Simulation summary

Formula & Case & Method & Remark & Transition-state energy relative to the initial state, excluding zero-point energy [eV] \\
\hline
outward H diffusion at Al-terminated θ-CuAl$_2$(001) & weakest-bound of 7 H adatoms per supercell (9.6 atoms/nm²), from its preferred site 2.15 to 5 Å below the surface to its preferred subsurface site in the top 2.15 Å, others still adsorbed & rev-vdW-DF2 & not checked against measurements; a lower minimum on the inner side makes the barrier from there higher; the saddle leads to a state with another adatom moved; not the effective barrier, as the route passes a lower minimum that would trap the atom & 0.42 \\
penetration of atomic oxygen into the aluminum-terminated (100) surface of NiAl & weakest-bound of 7 O adatoms per supercell (10.6 atoms/nm²), from its preferred subsurface site in the top 2.15 Å to its preferred site 2.15 to 4.3 Å below the surface, others still adsorbed & r2SCAN+rVV10 on rescaled rev-vdW-DF2 geometries & not checked against measurements; the layer reconstructs the surface, and other reconstructions may be lower; a whole plane shifted sideways, so it may depend on the slab's size; metastable, as a structure with a displaced host atom lies lower; the saddle leads to a state with a displaced host atom; not the effective barrier, as the route passes a lower minimum that would trap the atom & 1.83 \\